Formula, System, Theory, Remark, Result
the reaction HCl* → Cl* + H* on Ni/Si-terminated NiSi(111) precovered with 2.6 Si per nm², 1.16 nm² cell, rev-vdW-DF2, this method missed its lab check on clean surfaces' barriers, "activation energy (E_a) relative to the adsorbed reactant state 0.15 eV; reverse activation barrier from the separately adsorbed products 1.47 eV; TS energy vs. gas-phase reactant -0.11 eV; change in transition-state energy from the clean surface, with both energies relative to the gas 0.12 eV"
dissociation of adsorbed C2H2 into CHC* and H* on Si-terminated Mo5Si3(110), -, optB88-vdW//rev-vdW-DF2, the same calculation in rev-vdW-DF2 missed its lab check, activation energy (E_a) relative to the adsorbed reactant state 1.71 eV; TS energy vs. gas-phase reactant -0.94 eV
Cl scission step SiClOC(CH3)(CHC(CH3)(O))* → SiOC(CH3)(CHC(CH3)(O))* + Cl* on the Si termination of CoSi2(111), -, r2SCAN+rVV10//rev-vdW-DF2, the same calculation in rev-vdW-DF2 missed its lab check, activation energy (E_a) relative to the adsorbed reactant state 1.13 eV
*Al(C2H5)F2 → *AlF2 + *C2H5 on the Al-terminated (110) facet of Al3Ti, -, r2SCAN+rVV10//rev-vdW-DF2, the same calculation in rev-vdW-DF2 missed its lab check; the top lies below the separated reactants or products, activation energy (E_a) relative to the adsorbed reactant state 0.52 eV; TS energy vs. gas-phase reactant -1.66 eV
reaction Cu(hfac)(vtms)* → Cu(CF3C(O)CC(CF3)O)(vtms)* + H* on Al-terminated θ-CuAl2(001), "hfac: hexafluoroacetylacetonate, vtms: vinyltrimethylsilane, SiC5H12", optB88-vdW//rev-vdW-DF2, the same calculation in rev-vdW-DF2 missed its lab check; it probably has a faster way to split, activation energy (E_a) relative to the adsorbed reactant state 1.69 eV; TS energy vs. gas-phase reactant -2.00 eV
the reaction CH2CHCHO* → CH2CHCO* + H* on Ru(0001), -, optB88-vdW//rev-vdW-DF2, the same calculation in rev-vdW-DF2 missed its lab check, activation energy (E_a) relative to the adsorbed reactant state 0.30 eV; TS energy vs. gas-phase reactant -1.97 eV
reaction (Cp)* → cyclo[CCHCHCHCH]* + H* on Ru/Si-terminated CsCl-type RuSi(110), -, rev-vdW-DF2, "this method missed its lab check; the barrier may be too low, as DFT didn't follow the whole path", activation energy (E_a) relative to the adsorbed reactant state 1.13 eV
the reaction WCl* → W* + Cl* on Si-terminated tetragonal WSi2(112), -, RPBE//rev-vdW-DF2, -, activation energy (E_a) relative to the adsorbed reactant state 1.49 eV
the reaction SiH2Br2* → SiHBr2* + H* on Si-terminated NbSi2(10-12), -, RPBE//rev-vdW-DF2, it probably has a faster way to split, activation energy (E_a) relative to the adsorbed reactant state 0.02 eV; TS energy vs. gas-phase reactant -0.06 eV
the reaction BH3* → BH2* + H* on Mo(110) precovered with 2.9 (CH3)3CN per nm², 1.75 nm² cell, optB88-vdW//rev-vdW-DF2, "the same calculation in rev-vdW-DF2 missed its lab check on clean surfaces' barriers; the barrier may be too high, as the path starts above the reactants' lowest state", activation energy (E_a) relative to the adsorbed reactant state 0.45 eV; reverse activation barrier from the separately adsorbed products 0.65 eV
the reaction Al(Me-amd)(C2H5)2* → Al(Me-amd)(C2H5)* + C2H5* on Al/Ni-terminated NiAl(110), "Me-amd: N,N'-dimethylacetamidinate", r2SCAN+rVV10//rev-vdW-DF2, the same calculation in rev-vdW-DF2 missed its lab check, activation energy (E_a) relative to the adsorbed reactant state 0.21 eV; TS energy vs. gas-phase reactant -1.43 eV
O2* → 2 O* on O-precovered Rh(111) (11.9 O/nm²), A = 1.01 nm², optB88-vdW//rev-vdW-DF2, the same calculation in rev-vdW-DF2 missed its lab check on clean surfaces' barriers, "activation energy (E_a) relative to the adsorbed reactant state 0.37 eV; reverse activation barrier from the separately adsorbed products 1.82 eV; change in transition-state energy from the clean surface, with both energies relative to the gas 1.68 eV"
dissociation of adsorbed CH2OH into CHOH* and H* on Al-terminated RuAl(100), -, RPBE//rev-vdW-DF2, -, activation energy (E_a) relative to the adsorbed reactant state 2.07 eV
the reaction W(CH3)Br* → W(CH3)* + Br* on W(110), -, RPBE//rev-vdW-DF2, -, activation energy (E_a) relative to the adsorbed reactant state 0.56 eV
the reaction MoON* → MoO* + N* on Mo/N-terminated β-Mo2N(001), -, r2SCAN+rVV10//rev-vdW-DF2, the same calculation in rev-vdW-DF2 missed its lab check, activation energy (E_a) relative to the adsorbed reactant state 1.09 eV
reaction Si(CH3)2(N(C(CH3)(NCH3))(CH3))* → Me-amd* + Si(CH3)2* on Cu(111), "Me-amd: N,N'-dimethylacetamidinate", rev-vdW-DF2, this method missed its lab check, activation energy (E_a) relative to the adsorbed reactant state 0.64 eV
Ti(N(CH3)2)* → Ti* + N(CH3)2* on TiN(100) (mixed N/Ti termination), -, RPBE//rev-vdW-DF2, an earlier saddle may be higher, activation energy (E_a) relative to the adsorbed reactant state 1.27 eV
"surface reaction SiH2I_ads → SiH2_ads + I_ads on CoSi(100), Co/Si termination", -, RPBE//rev-vdW-DF2, the saddle has no imaginary mode on a rigid slab, activation energy (E_a) relative to the adsorbed reactant state 0.15 eV
elementary step N(CH3)2* → CH3N* + CH3* on Al-terminated γ-phase TiAl(110), -, rev-vdW-DF2, this method missed its lab check, activation energy (E_a) relative to the adsorbed reactant state 1.88 eV
the reaction MoH2(Cp)* → MoH(Cp)* + H* on Si-terminated hexagonal MoSi2(10-11), -, rev-vdW-DF2, this method missed its lab check, activation energy (E_a) relative to the adsorbed reactant state 0.24 eV
SiO* → O* + Si* on Ir(211), -, RPBE//rev-vdW-DF2, the saddle has no imaginary mode on a rigid slab, activation energy (E_a) relative to the adsorbed reactant state 1.33 eV; TS energy vs. gas-phase reactant -2.00 eV
reaction SiBr2CH3* → CH3* + SiBr2* on Si/Ti-terminated C54-TiSi2(131) (axes a < b < c), -, rev-vdW-DF2, "this method missed its lab check; only an estimate, as no saddle converged; a reactant or product has no intact minimum", activation energy (E_a) relative to the adsorbed reactant state 1.48 eV
dissociation of adsorbed SiF2CH3 into SiFCH3* and F* on Si-terminated TaSi2(10-12), -, optB88-vdW//rev-vdW-DF2, the same calculation in rev-vdW-DF2 missed its lab check; the saddle has no imaginary mode on a rigid slab; the top lies below the separated reactants or products, activation energy (E_a) relative to the adsorbed reactant state 0.21 eV
the reaction Si2Cl6* → 2 SiCl3* on Si-terminated PtSi(011) (axes b < a < c), -, RPBE//rev-vdW-DF2, "DFT didn't follow the whole path; the reactant is unbound in this method, so this means little", activation energy (E_a) relative to the adsorbed reactant state 0.94 eV
Ir(C2H5)(CO)3* dissociation into Ir(CO)3* and C2H5* on the Al/Ir-terminated IrAl(110) surface, -, RPBE//rev-vdW-DF2, -, activation energy (E_a) relative to the adsorbed reactant state 1.32 eV
CH3N(CH3)CH2C(CH2)O* → CH3N(CH3)CHC(CH2)O* + H* step on the Ni-terminated δ-Ni2Si(100) slab (axes b < a < c), -, RPBE//rev-vdW-DF2, -, activation energy (E_a) relative to the adsorbed reactant state 0.90 eV
Al(C2H5)F* dissociation into AlF* and C2H5* on the Al/Co-terminated CoAl(110) surface, -, RPBE//rev-vdW-DF2, -, activation energy (E_a) relative to the adsorbed reactant state 0.43 eV
"reaction CH3NH(a) → CH2NH(a) + H(a) on IrSi(011), Si termination, b < a < c axis convention", -, optB88-vdW//rev-vdW-DF2, the same calculation in rev-vdW-DF2 missed its lab check, activation energy (E_a) relative to the adsorbed reactant state 0.86 eV
the reaction Ta((CH3)3CN)(N(CH3)2)3* → Ta((CH3)3CN)(CH3NCH2)(N(CH3)2)2* + H* on N-terminated ε-TaN(10-11), -, optB88-vdW//rev-vdW-DF2, the same calculation in rev-vdW-DF2 missed its lab check, activation energy (E_a) relative to the adsorbed reactant state 0.38 eV; TS energy vs. gas-phase reactant -3.93 eV
reaction Pt(MeCp)(CH2)(CH3)2* → Pt(MeCp)(CH3)2* + CH2* on Pt(111), -, RPBE//rev-vdW-DF2, -, activation energy (E_a) relative to the adsorbed reactant state 0.26 eV
"surface reaction AlHBr2_ads → AlBr2_ads + H_ads on Al3Sc(111), Al/Sc termination", -, RPBE//rev-vdW-DF2, the top lies below the separated reactants or products, activation energy (E_a) relative to the adsorbed reactant state -0.01 eV; TS energy vs. gas-phase reactant -1.04 eV
the reaction Al(N(CH3)2)3Cl* → Al(N(CH3)2)2Cl* + N(CH3)2* on Al/Rh-terminated RhAl(110), -, optB88-vdW//rev-vdW-DF2, "the same calculation in rev-vdW-DF2 missed its lab check; the barrier may be too low, as DFT didn't follow the whole path", activation energy (E_a) relative to the adsorbed reactant state 0.77 eV